At the r2SCAN level, Y2Cr4Si3C3 (space group C2/c) shows a mean Bader basin volume (Y) of 13.3 Å³, a mean Bader basin volume (Cr) of 9.7 Å³, a mean Bader basin volume (Si) of 18.5 Å³ and a mean Bader basin volume (C) of 11.2 Å³.
According to r2SCAN, Pt2ZrO6 (space group P-31m) has a mean Bader basin volume (Pt) of 12.3 Å³, a mean Bader basin volume (Zr) of 10.5 Å³ and a mean Bader basin volume (O) of 11.4 Å³.
At the r2SCAN+rVV10 level, LaInTe$_{2}$ (space group R$\bar{3}$m) shows a mean Bader basin volume (La) of 24.0 Å³, a mean Bader basin volume (In) of 30.7 Å³ and a mean Bader basin volume (Te) of 45.7 Å³.
At the r2SCAN+U level, PtCrO$_{2}$ (space group R$\bar{3}$m) shows a mean Bader basin volume (Pt) of 17.4 Å³, a mean Bader basin volume (Cr) of 7.4 Å³ and a mean Bader basin volume (O) of 9.9 Å³.